Calculated properties

Q: What does the study of adsorption in HSE06 (starting from r2SCAN's structures) give for the (0 0 1) surface of ScHfSb in I4/mmm, tetragonal?
A: The adsorption energy E_ads of H at the HSE06 level is -0.114 eV.

Q: What does the study of adsorption in HSE06 (starting from r2SCAN's structures) give for the (1 1 0) surface of Mg2ZnO3 in Cmc2_1, orthorhombic (slab: large) (remark: at this coverage)?
A: The adsorption energy E_ads of H at the HSE06 level is 0.852 eV.

Q: What does the study of adsorption in HSE06 (starting from r2SCAN's structures) give for the (0 1 1) surface of ZrNbW in Imma, orthorhombic?
A: The adsorption energy E_ads of H at the HSE06 level is -1.27 eV.

Task: estimate the the study of adsorption in HSE06 (starting from r2SCAN+rVV10's structures) result for the (1 0 0) surface of Cu2SnSeS2 in Cmc2_1, orthorhombic (remark: at this coverage).
Answer: adsorption energy E_ads of H at the HSE06 level 0.53 eV